With optB88-vdW//rev-vdW-DF2, we obtain for the reaction Rh(hfac)(CO)2(g) + 1/2 SiH4(g) → Rh(s) + 1/2 SiH3OC(CF3)(CHC(CF3)(O))(g) + 1/2 Hhfac(g) + 2 CO(g) (Hhfac: hexafluoroacetylacetone (enol), hfac: hexafluoroacetylacetonate) (remark: this method missed its lab check, putting depositions too far uphill) a ZPE-uncorrected reaction energy (electronic energies only) of 1.07 eV, a ΔG_rxn (200 °C, each gas at 1 bar) of -0.11 eV, a ΔG_rxn (300 °C, each gas at 1 bar) of -0.34 eV and a ΔG_rxn (400 °C, each gas at 1 bar) of -0.57 eV.

With RPBE//rev-vdW-DF2, we obtain for the reaction Ru(C6H6)(chd)(g) + 12 (CH3)2NNH2(g) → Ru(s) + 12 CH3NCH2(g) + 12 HCN(g) + 19 H2(g) (chd: 1,3-cyclohexadiene) (remark: this method missed its lab check, putting depositions too far uphill) a ZPE-uncorrected reaction energy (electronic energies only) of 15.95 eV, a ΔG_rxn (200 °C, each gas at 1 bar) of -10.75 eV, a ΔG_rxn (300 °C, each gas at 1 bar) of -15.14 eV and a ΔG_rxn (400 °C, each gas at 1 bar) of -19.60 eV.

Calculations on the reaction 6 Zn(C2H5)2(g) + 2 MoOF4(g) → Mo(s) + MoO2F2(g) + 6 Zn(C2H5)F(g) + 3 C2H4(g) + 3 C2H6(g) with optB88-vdW//rev-vdW-DF2 (remark: this method missed its lab check, putting depositions too far uphill) yield a ZPE-uncorrected reaction energy (electronic energies only) of -0.51 eV, a ΔG_rxn (200 °C, each gas at 1 bar) of -4.05 eV, a ΔG_rxn (300 °C, each gas at 1 bar) of -4.74 eV and a ΔG_rxn (400 °C, each gas at 1 bar) of -5.42 eV.

With rev-vdW-DF2, we obtain for the reaction 5 AlH3(N(CH3)3)(g) + TiF4(g) → Al3Ti(s) + 2 AlHF2(g) + 5 N(CH3)3(g) + 13/2 H2(g) (remark: this method missed its lab check, putting depositions too far uphill) a ZPE-uncorrected reaction energy (electronic energies only) of -0.23 eV, a ΔG_rxn (200 °C, each gas at 1 bar) of -4.96 eV, a ΔG_rxn (300 °C, each gas at 1 bar) of -5.87 eV and a ΔG_rxn (400 °C, each gas at 1 bar) of -6.79 eV.

Calculations on the reaction Ir(acac)(CO)2(g) + 19/2 O3(g) → Ir(s) + 3 CO2(g) + 4 CO(g) + 19/2 O2(g) + 7/2 H2O(g) (acac: acetylacetonate) with r2SCAN+rVV10//rev-vdW-DF2 (remark: this method missed its lab check, putting depositions too far uphill) yield a ZPE-uncorrected reaction energy (electronic energies only) of -32.49 eV, a ΔG_rxn (200 °C, each gas at 1 bar) of -39.29 eV, a ΔG_rxn (300 °C, each gas at 1 bar) of -40.68 eV and a ΔG_rxn (400 °C, each gas at 1 bar) of -42.04 eV.

With rev-vdW-DF2, we obtain for the reaction 3 Ir(CH2CHCH2)3(g) + 5/2 Si2H6(g) → Ir3Si5(s) + 9 CH3CHCH2(g) + 3 H2(g) (remark: this method missed its lab check, putting depositions too far uphill) a ZPE-uncorrected reaction energy (electronic energies only) of -12.87 eV, a ΔG_rxn (200 °C, each gas at 1 bar) of -17.32 eV, a ΔG_rxn (300 °C, each gas at 1 bar) of -18.32 eV and a ΔG_rxn (400 °C, each gas at 1 bar) of -19.30 eV.

Calculations on the reaction 7 AlH3(N(CH3)3)(g) + Ta(CH3)3Cl2(g) → Al3Ta(s) + 3 AlH2(CH3)(g) + AlHCl2(g) + 7 N(CH3)3(g) + 7 H2(g) with r2SCAN+rVV10//rev-vdW-DF2 (remark: this method missed its lab check, putting depositions too far uphill) yield a ZPE-uncorrected reaction energy (electronic energies only) of 1.55 eV, a ΔG_rxn (200 °C, each gas at 1 bar) of -5.29 eV, a ΔG_rxn (300 °C, each gas at 1 bar) of -6.59 eV and a ΔG_rxn (400 °C, each gas at 1 bar) of -7.89 eV.

With rev-vdW-DF2, we obtain for the reaction CoH(PF3)4(g) + AlI3(g) → CoAl(s) + 4 PF3(g) + 1/2 H2(g) + 3/2 I2(g) (remark: this method missed its lab check, putting depositions too far uphill) a ZPE-uncorrected reaction energy (electronic energies only) of 3.62 eV, a ΔG_rxn (200 °C, each gas at 1 bar) of 0.53 eV, a ΔG_rxn (300 °C, each gas at 1 bar) of -0.05 eV and a ΔG_rxn (400 °C, each gas at 1 bar) of -0.62 eV.

With r2SCAN+rVV10//rev-vdW-DF2, we obtain for the reaction NbCl5(g) + 13/2 SiH3Cl(g) → NbSi2(s) + 5/4 SiCl4(g) + 13/4 SiH2Cl2(g) + 13/2 H2(g), per NbCl5 consumed (remark: this method missed its lab check, putting depositions too far uphill) a ZPE-uncorrected reaction energy (electronic energies only) of -2.73 eV, a ΔG_rxn (200 °C, each gas at 1 bar) of -4.33 eV, a ΔG_rxn (300 °C, each gas at 1 bar) of -4.62 eV and a ΔG_rxn (400 °C, each gas at 1 bar) of -4.92 eV.

With optB88-vdW//rev-vdW-DF2, we obtain for the reaction Ti(N(CH3)2)3Cp(g) + 15/4 [AlH(CH3)2]2(g) → TiAl(s) + 13/2 Al(CH3)3(g) + 3 HCN(g) + 7/2 CH4(g) (remark: this method missed its lab check, putting depositions too far uphill) a ZPE-uncorrected reaction energy (electronic energies only) of 5.06 eV, a ΔG_rxn (200 °C, each gas at 1 bar) of -1.91 eV, a ΔG_rxn (300 °C, each gas at 1 bar) of -3.30 eV and a ΔG_rxn (400 °C, each gas at 1 bar) of -4.67 eV.

With optB88-vdW//rev-vdW-DF2, we obtain for the reaction MoCl4(g) + 4/3 Si3H8(g) → MoSi2(s) + 2 SiCl2(g) + 16/3 H2(g) (remark: this method missed its lab check, putting depositions too far uphill) a ZPE-uncorrected reaction energy (electronic energies only) of -1.34 eV, a ΔG_rxn (200 °C, each gas at 1 bar) of -4.12 eV, a ΔG_rxn (300 °C, each gas at 1 bar) of -4.64 eV and a ΔG_rxn (400 °C, each gas at 1 bar) of -5.15 eV.

Calculations on the reaction Co(acac)2(g) + 2 SiH4(g) → CoSi2(s) + 2 CH2CCHCCH(g) + 3 H2(g) + 4 H2O(g) (acac: acetylacetonate) with optB88-vdW//rev-vdW-DF2 (remark: this method missed its lab check, putting depositions too far uphill) yield a ZPE-uncorrected reaction energy (electronic energies only) of 6.04 eV, a ΔG_rxn (200 °C, each gas at 1 bar) of 1.26 eV, a ΔG_rxn (300 °C, each gas at 1 bar) of 0.34 eV and a ΔG_rxn (400 °C, each gas at 1 bar) of -0.59 eV.